First-principles data

Task: estimate the PBEsol result for LaCuGa2Al [Imm2].
Answer: volume per atom 18.7 Å³/atom

Q: What does r²SCAN+D3(BJ) give for As4Se3 [R-3m] (at 1.5 GPa)?
A: The volume change is -4.105 %.

Q: What does r²SCAN+SOC give for cubic BaSr [Fd-3m]?
A: The DOS near E<sub>F</sub> (about ±0.2 eV) is 1.527 states/eV per atom and the average band velocity magnitude at E<sub>F</sub> is 2.367 10⁵ m/s.

Q: What does SevenNet-l3i5 (machine-learned potential) give for tetragonal KNaLiVTe<sub>4</sub> [I-4]?
A: The ΔH<sub>f</sub> is -0.66 eV atom⁻¹.